1. Sr2Pd3AgBi4 in P-4m2, neutral V_Sr, 30-atom cell: r2SCAN avg. 1NN radial relaxation around the defect (+ outward, − inward) 0.002 angstrom, largest atomic shift in the host crystal 0.176 angstrom
2. CdHg2Zn3Te6 in Cm, neutral V_Zn (site 2 of 3), 36-atom cell: r2SCAN avg. 1NN radial relaxation around the defect (+ outward, − inward) -0.149 angstrom, largest atomic shift in the host crystal 0.244 angstrom